DFT results

Within r2SCANh, AgCuSiS3 [Cc] is found to have a calculated minimum direct band gap of 2.54 eV and a mass density of 4.26 g/cm³. Within HSE06, Zn2NBr [Pna21] is found to have an average volume per atom of 18.4 A^3/atom. Li9Pd2O4F5 [Immm] was studied in HSE06, where its calculated minimum direct band gap equals 4.08 eV. Within r2SCAN, Cu3PaS4 [P-43m] is found to have a heat of formation of -0.55 eV/atom. Fe2Mo2O9 [R-3] was studied in r2SCAN+U, where its maximum magnetic moment on an individual atom equals 3.70 μB, its μ_0M equals 0.00 T and its energy gain of the FM state over the most stable alternative spin configuration equals -163 meV per magnetic atom. Mg4S5O18 [P-1] was studied in r2SCAN+rVV10, where its heat of formation equals -2.02 eV/atom. Within r2SCAN+rVV10, Cs4Fe2O5 [P321] is found to have a maximum magnetic moment on an individual atom of 3.48 μB, a μ_0M of 0.00 T and an energy gain of the FM state over the most stable alternative spin configuration of -318 meV per magnetic atom. Within PBEsol, TaNbN2 [I-42m] is found to have a mass density of 11.94 g/cm³ and a total DOS at the Fermi energy of 0.37 per eV per atom.